Simulation summary

Task: estimate the r2SCAN+rVV10 result for the etch step (*Si)2(*SiF)SiF + ClF(g) → (*Si)2SiF2 + *SiClF (ClF breaking the Si-Si dimer bond) on (100) silicon with a 2×1 dimer reconstruction and every dimer atom singly F-terminated (1.18 nm² surface cell) (remark: so low a frequency is only rough).
Answer: TS imag. freq. (lower limit) 70 1/cm